Calculated properties

DFT (PBE) predicts that MgB2O4 (space group I-4) has an E_f of -2.5 eV atom⁻¹.